We ran r²SCAN on a Si dangling bond (backed by two C and one N) with added SH near the interface of nitrided SiO2 on 4H-SiC(11-20) (d = 0.7 Å into 4H-SiC from interface 2) (remark: one site in one model; the site was built around H, so may be tight; a lower structure may be missing; not checked against measurements) and found that its binding energy (positive if bound) relative to a free SH radical (charge 0 before and after) is 2.79 eV, its binding energy (positive if bound) relative to a free SH radical (Fermi level at the VBM of 4H-SiC) is 1.86 eV, its binding energy (positive if bound) relative to a free SH radical (Fermi level at mid-gap of 4H-SiC) is 2.79 eV and its binding energy (positive if bound) relative to a free SH radical (Fermi level at the CBM of 4H-SiC) is 2.56 eV.
When a neutral Al atom on Ge's site in Cl-covered Ge(001)-2×1 (1.28 nm² cell) is calculated with r2SCAN+rVV10 (remark: this method missed its lab check), the segregation energy from the ninth atomic layer to the top atomic layer (negative if favourable) is -0.85 eV, the segregation energy from the ninth atomic layer to the second atomic layer (negative if favourable) is 0.10 eV, the segregation energy from the ninth atomic layer to the third atomic layer (between the dimer rows) (negative if favourable) is -0.20 eV, the segregation energy from the ninth atomic layer to the third atomic layer (under a dimer row) (negative if favourable) is 0.23 eV, the segregation energy from the ninth atomic layer to the fourth atomic layer (between the dimer rows) (negative if favourable) is -0.08 eV and the segregation energy from the ninth atomic layer to the fourth atomic layer (under a dimer row) (negative if favourable) is 0.12 eV.
We ran finite-field PBEsol on those unreacted Si-H bonds that were held in place (2 per cell) around the step N-H* + MoO2Cl2 → N-MoO2Cl* + HCl on dimerized Si(100)-(2×1) slab with one Si–NH2 and one Si–H bond per dimer (all Si–NH2 on the same side of the row) (1.2 nm² supercell) (remark: not checked against measurements; the product may have lower forms; each bond is taken as a local mode) and found that its summed infrared intensity of their stretches (after the step, field normal to the surface) is 19 km/mol.
When an O atom (bonded to C) of intact adsorbed CO on clean monoclinic HfO2(-111) surface (0.76 nm⁻² coverage) is calculated with r2SCAN ΔSCF on r2SCAN+rVV10 geometries (remark: not checked against measurements), the initial-state part of the O 1s shift (relative to O bonded to C in gaseous CO) is 0.90 eV.
We ran PBEsol on the band of the twist of CH2 bonded to C and N (mixed with the wag of CH2 bonded to C and N; one mode per cell) at the reacting site after the step O-H* + (O)2Hf(NEtMe)2* → (O)3Hf(NEtMe)* + HNEtMe (earlier: Hf(NEtMe)4 binds at O-H and loses NEtMe as HNEtMe, then the grafted group loses NEtMe as HNEtMe to another O-H) on amorphous SiO2 slab bearing 4.1 OH per square nanometer of surface (1.5 nm² supercell) (remark: not checked against measurements; one small patch, and a learned potential made the glass; the product may have lower forms) and found that its infrared intensity (per cell, field normal to the surface) is 0.9 km/mol.
When the etch step HF(g) → F (on 1 Zr) + H (on 1 O) (HF splitting its H-F bond, starting over Zr and O) on fluorinated monoclinic ZrO2(001), with 7.5 bridging F per nm² (1.07 nm² supercell) is calculated with r2SCAN+rVV10, the zero-point correction to the reaction energy (from the separated reactants to the product) is 0.10 eV.
We ran PBEsol on rescaled r2SCAN geometries on a free-standing 1.07 nm thick (001) film of TiSi2 (space group Cmcm) (6 atomic layers, 300 K, current along [100]) (remark: not checked against measurements) and found that its ballistic conductance per width (Fermi level shifted by -0.2 eV) is 6.82 G₀/nm, its ballistic conductance per width (Fermi level shifted by -0.1 eV) is 6.26 G₀/nm, its ballistic conductance per width (Fermi level shifted by +0.1 eV) is 4.55 G₀/nm and its ballistic conductance per width (Fermi level shifted by +0.2 eV) is 4.60 G₀/nm.
We ran r2SCAN+rVV10//rev-vdW-DF2 on the reaction Rh(C2H4)2(acac)* → Rh(CH3C(O)CHC(CH2)O)(C2H4)2* + H* on Rh(111) precovered with 11.4 Al per nm² (1.57 nm² cell, acac: acetylacetonate) (remark: the same calculation in rev-vdW-DF2 missed its lab check on clean surfaces' barriers; the layer has a lower arrangement that the search missed; the barrier may be far too high, as the path may not begin at the reactant's lowest pose; the surface itself rearranges; the search may have missed a lower arrangement of the layer; the slab's lower magnetic state isn't used) and found that its energy of the transition state relative to the gas-phase reactant is -3.18 eV.
We ran HSE06 on r2SCAN geometries on an In atom (neighbours O at 2.01, 2.10, 2.12 and 2.65 Å; nearest metal In at 3.09 Å; 2.46 Å from the defect) with the most spin in its sphere at an O vacancy holding one H (charge 0; as H on metal; the missing O was bonded to 4 In; nearest metals In at 2.4 Å, In at 2.5 Å, In at 2.5 Å, In at 2.5 Å and In at 2.6 Å) in In2O3 in the amorphous state (remark: a learned potential made the glass; it may ionize in a larger cell; this form is never the stable one in HSE06) and found that its net s spin on the atom (in its PAW sphere) is 0.123 electrons, its net p spin on the atom (in its PAW sphere) is 0.076 electrons and its net d spin on the atom (in its PAW sphere) is 0.006 electrons.
When a pair made of a S dopant on a N site and a Ti dopant on an Al site (S_N–Ti_Al) in aluminum nitride (charge +1, spin 1/2, about Cs symmetry, nucleus: N with 3 Al at 1.88 to 1.91 Å and 1 Ti at 1.91 Å, 1.91 Å from the atom with the most spin) is calculated with HSE06, the isotropic ¹⁴N hyperfine coupling a is -2.93 MHz, the axial ¹⁴N hyperfine coupling b (A∥ = a + 2b) is 0.26 MHz, the quadrupole coupling eQVzz/h of ¹⁴N is -1.23 MHz, the field-gradient asymmetry η is 0.28, the net spin on the atom (in its Voronoi cell) is -0.011 electrons and the net s spin on the atom (in its PAW sphere) is -0.001 electrons.
We ran HISS + transition-state theory with a kT/h prefactor on V_O near the interface of amorphous SiO2 deposited on monolayer MoS2 (8.0 Å into the amorphous SiO2 from interface 1, total charge 0, reaction: Si-Si + H2O → Si-OH + H-Si) (remark: one path at one site in one model; may include a change elsewhere in the stack; not checked against measurements) and found that its log10 of the zero-point-corrected forward rate per second (at 125 °C) is 1.0, its log10 of the zero-point-corrected forward rate per second (at 400 °C) is 6.1, its log10 of the zero-point-corrected reverse rate per second (at 125 °C) is -29.3 and its log10 of the zero-point-corrected reverse rate per second (at 400 °C) is -11.8.
We ran PBEsol on (0001) cleavage through a layer of substitutional Ca on Co sites in cobalt (space group P63/mmc, No. 194) (4.78 Ca atoms/nm² (1 per 4 primitive surface cells), charge-neutral supercell, cleaved between atomic layers 1.98 Å apart) (remark: not checked against measurements) and found that its relaxed work of separation (both faces together) is 2.04 J/m².
When the breaking of the silicon–silicon bond in Si(OH)3-Si(SiH3)(GeH3)2 (a molecular model of SiGe) by the HF2⁻ ion in water (extra explicit waters: 3, etchant: 1 M, mechanism: associative) is calculated with ωB97M-V/SMD//B3LYP-D4 (remark: this method missed its lab check), the electronic energy of the product complex relative to the separated reactants is -169.4 kJ/mol.
When substitutional Pd (Pd_C) in cubic diamond (carbon) (lowest-energy structure taken separately for each charge) is calculated with r²SCAN (remark: the spin is unsure), the transition level above valence band (+1/0) is 1.82 eV, the pressure coefficient of the transition level's height above the valence band (+1/0) is 4 meV/GPa and the pressure coefficient of the transition level's depth below the conduction band (+1/0) is 2 meV/GPa.
When an isolated Ag adatom on clean wurtzite ZnO(10-10) is calculated with transition-state theory on HSE06//r2SCAN+rVV10 with r2SCAN+rVV10's prefactor (remark: the same calculation in r2SCAN+rVV10 missed its lab check on barriers), the rate per path of hopping in the second easiest direction (25 °C) is 270000 s⁻¹, the rate per path of hopping in the second easiest direction (100 °C) is 6.1e+06 s⁻¹, the rate per path of hopping in the second easiest direction (250 °C) is 2.1e+08 s⁻¹ and the rate per path of hopping in the second easiest direction (400 °C) is 1.5e+09 s⁻¹.
We ran r2SCAN ΔSCF on r2SCAN+rVV10 geometries on a surface O atom (bonded to 2 Zn, and to B of the adsorbate; 0.1 Å below the adsorbate-free surface's top heavy atom) beside the adsorbed product of the step O-H* + O-BCl2* → (O)2BCl* + HCl (earlier: BCl3 binds at O-H and loses Cl as HCl) on amorphous InGaZnO4 bearing 6.9 OH groups per square nanometer (0.86 nm⁻² coverage) (remark: its lab check passed, but had no case like this; one small patch, and a learned potential made the glass; the surface is metastable, as it has a lower form; the product may have lower forms) and found that its core-level O 1s binding energy (from the vacuum level of the adsorbate-free surface, calibrated to one measured line) is 535.85 eV, its core-level O 1s binding-energy shift (relative to the substrate's own line) is 1.30 eV, its initial-state part of the O 1s shift (relative to the substrate's own line) is 0.30 eV and its final-state (screening) part of the O 1s shift (relative to the substrate's own line) is 1.00 eV.